Computed values

With PBEsol+D3(BJ), we obtain for NaBiS2 (Pmmn) (remark: doubtful: it includes the strain energy of another functional's geometry) a total energy with respect to the I41/amd-ordered phase of -2.194 meV per atom.

With HSE06, we obtain for La2BiTe (Pmmm) (remark: doubtful: it includes the strain energy of another functional's geometry) a total energy with respect to the I41/amd-ordered phase of 1.015 meV per atom.